formula & system & functional & remark & result \\
\hline
the transition state for diffusion of O into the Al/Ru-terminated RuAl(110) surface & the most weakly bound atom of an adsorbed layer of 5.3 O atoms/nm² (4 per cell), with the others left on the surface, between its most stable site on the surface and that up to 2.15 Å deep & rev-vdW-DF2 & - & vibrational frequency of O in the fixed host (lower of two modes across the path) 422 cm⁻¹; vibrational frequency of O in the fixed host (higher of two modes across the path) 580 cm⁻¹ \\
subsurface O_i at the Si/Ti-terminated C54-TiSi₂(131) surface & a < b < c axes, 1.4 O atoms/nm² coverage, favoured site 2.15 to 4.3 Å below the surface & rev-vdW-DF2 & - & vibrational frequency of O in the fixed host (lowest of three modes) 351 cm⁻¹; vibrational frequency of O in the fixed host (middle of three modes) 442 cm⁻¹; vibrational frequency of O in the fixed host (highest of three modes) 571 cm⁻¹ \\
Ni-terminated δ-Ni₂Si(100) slab with O in a subsurface interstitial position & b < a < c setting, O coverage 1.9 nm⁻², lowest-energy site 2.15–4.3 Å deep & rev-vdW-DF2 & - & vibrational frequency of O in the fixed host (lowest of three modes) 184 cm⁻¹; vibrational frequency of O in the fixed host (middle of three modes) 348 cm⁻¹; vibrational frequency of O in the fixed host (highest of three modes) 525 cm⁻¹ \\
an extra O atom in amorphous Ta50Si20N30 & in one cell, at the most stable site, with nearby atoms Ta 2.06, Ta 2.16, Ta 2.16, Ta 2.17 Å away & r²SCAN & a most stable site has a host atom moved to another place, and a lower one may have been missed; a learned potential made the glass & vibrational frequency of O in the fixed host (lowest of three modes) 426 cm⁻¹; vibrational frequency of O in the fixed host (middle of three modes) 470 cm⁻¹; vibrational frequency of O in the fixed host (highest of three modes) 541 cm⁻¹ \\
transition state for O diffusion into Al/Rh-terminated RhAl(110) & 1.3 oxygen atoms nm⁻², on the path linking the energetically preferred shallow (≤ 2.15 Å) and deeper (2.15–4.3 Å) subsurface positions & rev-vdW-DF2 & - & vibrational frequency of O in the fixed host (lower of two modes across the path) 260 cm⁻¹; vibrational frequency of O in the fixed host (higher of two modes across the path) 769 cm⁻¹ \\
single O atom inserted into amorphous Ni₅₀Zr₅₀ & one periodic cell, energetically preferred site, d(Zr) = 2.25, 2.26, 2.27, 2.34, 2.34, 2.39 Å & r²SCAN & a most stable site has a host atom moved to another place, and a lower one may have been missed; a learned potential made the glass & vibrational frequency of O in the fixed host (lowest of three modes) 324 cm⁻¹; vibrational frequency of O in the fixed host (middle of three modes) 365 cm⁻¹; vibrational frequency of O in the fixed host (highest of three modes) 394 cm⁻¹ \\
barrier-top configuration for O diffusion into stepped Rh(211) & 5.6 atoms of O per nm² adsorbed (4 per cell), weakest-bound atom between its most favourable site at most 2.15 Å below the surface and its most favourable site 2.15–4.3 Å below, the others remaining on the surface & rev-vdW-DF2 & - & vibrational frequency of O in the fixed host (lower of two modes across the path) 470 cm⁻¹; vibrational frequency of O in the fixed host (higher of two modes across the path) 672 cm⁻¹ \\